First-principles data

When Mg2RhAl2In in No. 12 is calculated with r2SCAN+SOC (remark: doubtful: the cell and its end members may not have kept one structure), the formation energy referenced to the R-3m phases of Mg2RhAl3 and Mg2RhIn3 is 24.45 meV per atom.